Computed values

Calculations on trigonal In₂AlSbAs₂ [P3̄m1, #164] with RPA@r²SCAN yield an E_f of -0.1 eV per atom.
With r2SCAN, we obtain for trigonal FePtF₆ [P3̄1c, #163] an E_f of -1.9 eV per atom.
Calculations on orthorhombic Sr₂CdPBi [Cmc2₁, #36] with PBEsol yield an E_f of -0.8 eV per atom.
Calculations on hexagonal PdSn [P6/mmm, #191] with PBEsol yield an E_f of -0.5 eV per atom.